| Compound | System | Functional | Remark | Relative energy with respect to the wurtzite phase [meV per formula unit] |
|---|---|---|---|---|
| zb-GaN:Ca,Hf with Ca on 16.7% and Hf on 16.7% of cation sites | stress-free, Ga<sub>32</sub>Ca<sub>8</sub>Hf<sub>8</sub>N<sub>48</sub> SQS supercell, one configuration | r2SCAN+rVV10 | not checked against measurements | 47.7 |
| cubic zinc-blende GaN with 41.7% of the cations substituted by Gd | stress-free, Ga<sub>28</sub>Gd<sub>20</sub>N<sub>48</sub> SQS supercell, one configuration | LDA | not checked against measurements | 67.3 |
| Zn/Ti co-substituted GaN in the layered hexagonal phase, kept flat, with cation-site fractions of 12.5% and 12.5%, respectively | stress-free, Ga<sub>36</sub>Zn<sub>6</sub>Ti<sub>6</sub>N<sub>48</sub> SQS supercell, one configuration | r²SCAN | not checked against measurements | 338.7 |
| rock salt Al0.83Sc0.17N with compensating vacancies on 2.08% of the cation sites and compensating vacancies on 2.08% of the N sites | stress-free, Al<sub>39</sub>Sc<sub>8</sub>N<sub>47</sub> SQS supercell, one configuration | r2SCAN+rVV10 | this method missed its lab check | 154.9 |
| lanthanum-doped GaN, hexagonal BN-like polymorph with planarity enforced, 8.33% cation-site doping | stress-free, Ga<sub>44</sub>La<sub>4</sub>N<sub>48</sub> SQS supercell, one configuration | GGA-PBEsol | not checked against measurements | 406.9 |
| cubic zinc-blende ZnO with 8.33% of the cations substituted by Be | stress-free, Zn<sub>44</sub>Be<sub>4</sub>O<sub>48</sub> SQS supercell, one configuration | GGA-PBEsol | not checked against measurements | 12.3 |
| cubic zinc-blende Al<sub>0.67</sub>Sc<sub>0.33</sub>N with 8.33% of the cations substituted by La | stress-free, Al<sub>28</sub>Sc<sub>16</sub>La<sub>4</sub>N<sub>48</sub> SQS supercell, one configuration | r²SCAN | not checked against measurements | 118.9 |
| zinc blende AlN with In on 16.7% of the cation sites | stress-free, one quasi-random Al40In8N48 cell | r2SCAN+rVV10 | not checked against measurements | -13.2 |
| cubic zinc-blende Ga<sub>0.75</sub>Sc<sub>0.25</sub>N with 16.7% of the cations substituted by Gd | stress-free, Ga<sub>28</sub>Sc<sub>12</sub>Gd<sub>8</sub>N<sub>48</sub> SQS supercell, one configuration | HSE06 on r2SCAN+rVV10 geometries | not checked against measurements | 77.5 |
| Mg/V co-substituted AlN in the layered hexagonal phase, kept flat, with cation-site fractions of 4.17% and 2.08%, respectively | stress-free, Al<sub>45</sub>Mg<sub>2</sub>VN<sub>48</sub> SQS supercell, one configuration | LDA | not checked against measurements | 148.3 |
| cubic rocksalt (B1) Al<sub>0.75</sub>Sc<sub>0.25</sub>N doped with germanium on 18.8% of the cation sites, charge-balanced by vacancies on 6.25% of the cation sites | stress-free, Al<sub>24</sub>Sc<sub>12</sub>Ge<sub>9</sub>N<sub>48</sub> SQS supercell, one configuration | GGA-PBEsol | the same calculation in r2SCAN+rVV10 missed its lab check | 126.3 |
| cubic zinc-blende Ga<sub>0.75</sub>Sc<sub>0.25</sub>N with 2.08% of the cations substituted by Lu | stress-free, Ga<sub>35</sub>Sc<sub>12</sub>LuN<sub>48</sub> SQS supercell, one configuration | r²SCAN | not checked against measurements | 56.8 |